orthorhombic RhSrO$_3$ (No. 62), (2 1 0) facet
functional: r2SCAN meta-GGA
WF: 4.80 eV

tetragonal NbSc$_4$P$_5$ (No. 139), (1 1 0) facet
functional: r2SCAN meta-GGA
WF: 4.04 eV